Computed values

DFT-PBEsol predicts that NaScTe2 [R-3m] has an elastic modulus C13 of 21.29 GPa, an elastic modulus C33 of 51.13 GPa, an elastic modulus C44 of 20.14 GPa, a Poisson's ratio (Hill) of 0.251, a longitudinal sound velocity vl (polycrystalline) of 3.632 km s⁻¹ and a transverse elastic wave velocity in the polycrystal of 2.093 km s⁻¹.
DFT-PBEsol gives Co7Pd2 [P-62m] an elastic modulus C13 of 129.3 GPa, an elastic modulus C33 of 381.3 GPa, an elastic modulus C44 of 38.72 GPa, a largest single-site spin moment (m_max) of 1.783 μB, a Poisson's ratio (Hill) of 0.380 and a longitudinal sound velocity vl (polycrystalline) of 5.440 km s⁻¹.
DFT (LDA) predicts that AgTi [P4/mmm] has an elastic modulus C13 of 116.0 GPa, an elastic modulus C33 of 210.7 GPa, an elastic modulus C44 of 81.44 GPa, a Poisson's ratio (Hill) of 0.358, a longitudinal sound velocity vl (polycrystalline) of 4.935 km s⁻¹ and a transverse elastic wave velocity in the polycrystal of 2.318 km s⁻¹.
DFT-PBEsol predicts that MnNiBa₆ [P3̄1c] (remark: not the ground state) has an elastic modulus C13 of 6.28 GPa, an elastic modulus C33 of 22.97 GPa, an elastic modulus C44 of 7.14 GPa, a largest single-site spin moment (m_max) of 3.660 μB, a Poisson's ratio (Hill) of 0.237 and a longitudinal sound velocity vl (polycrystalline) of 2.201 km s⁻¹.
DFT-PBEsol predicts that Pd₅VSi [P4/mmm] has an elastic modulus C13 of 147.3 GPa, an elastic modulus C33 of 294.1 GPa, an elastic modulus C44 of 86.24 GPa, a largest single-site spin moment (m_max) of 1.378 μB, a Poisson's ratio (Hill) of 0.318 and a longitudinal sound velocity vl (polycrystalline) of 5.561 km s⁻¹.
DFT-PBEsol predicts that Al₂GaScO₆ [P3̄m1] has an elastic modulus C13 of 131.3 GPa, an elastic modulus C33 of 341.1 GPa, an elastic modulus C44 of 127.7 GPa, a Poisson's ratio (Hill) of 0.289, a longitudinal sound velocity vl (polycrystalline) of 8.882 km s⁻¹ and a transverse elastic wave velocity in the polycrystal of 4.840 km s⁻¹.
DFT-PBEsol predicts that CoMn₄Ta₅ [P4/mmm] has an elastic modulus C13 of 160.9 GPa, an elastic modulus C33 of 421.9 GPa, an elastic modulus C44 of 82.05 GPa, a largest single-site spin moment (m_max) of 1.220 μB, a Poisson's ratio (Hill) of 0.322 and a longitudinal sound velocity vl (polycrystalline) of 5.226 km s⁻¹.
DFT-r2SCAN predicts that CoIr₂Nb [P4/mmm] has an elastic modulus C13 of 222.7 GPa, an elastic modulus C33 of 485.3 GPa, an elastic modulus C44 of 216.2 GPa, a Poisson's ratio (Hill) of 0.251, a longitudinal sound velocity vl (polycrystalline) of 5.875 km s⁻¹ and a transverse elastic wave velocity in the polycrystal of 3.389 km s⁻¹.
PBEsol+D3(BJ) predicts that SnZnO₃ [R32] has an elastic modulus C13 of 115.2 GPa, an elastic modulus C33 of 237.2 GPa, an elastic modulus C44 of 59.27 GPa, a Poisson's ratio (Hill) of 0.341, a longitudinal sound velocity vl (polycrystalline) of 6.138 km s⁻¹ and a transverse elastic wave velocity in the polycrystal of 3.018 km s⁻¹.
DFT-r2SCAN gives AgBaSeF [P4/nmm] an elastic modulus C13 of 42.12 GPa, an elastic modulus C33 of 62.58 GPa, an elastic modulus C44 of 30.04 GPa, a Poisson's ratio (Hill) of 0.302, a longitudinal sound velocity vl (polycrystalline) of 3.682 km s⁻¹ and a transverse elastic wave velocity in the polycrystal of 1.962 km s⁻¹.
DFT-r2SCAN predicts that TiNaS₂ [P3̄m1] has an elastic modulus C13 of 32.88 GPa, an elastic modulus C33 of 128.1 GPa, an elastic modulus C44 of 37.54 GPa, a Poisson's ratio (Hill) of 0.234, a longitudinal sound velocity vl (polycrystalline) of 6.350 km s⁻¹ and a transverse elastic wave velocity in the polycrystal of 3.742 km s⁻¹.
DFT-HSE06 predicts that Li₂SiSeO₆ [R3] has an elastic modulus C13 of 9.18 GPa, an elastic modulus C33 of 120.4 GPa, an elastic modulus C44 of 16.97 GPa and a Poisson's ratio (Hill) of 0.275.